Computed values

ωB97M(2) with measured sublimation enthalpies gives the reaction MoO2(acac)2(g) + CH3CH(CH3)OH(g) → Mo(s) + CH3C(CH3)O(g) + 4 CH3CHO(g) + 2 CO(g) (acac: acetylacetonate) (remark: the same calculation in ωB97M-V missed its lab check) a heat of reaction at 298 K (ΔH) of 4.40 eV.

CCSD(T) with measured sublimation enthalpies and rev-vdW-DF2's formation energy of the solid predicts that the overall reaction Ti(CH3)Cl3 (g) + 6SiHCl3 (g) → TiSi2 (s) + SiCl3CH3 (g) + 3SiCl4 (g) + 6HCl (g) has a heat of reaction at 298 K (ΔH) of 2.85 eV.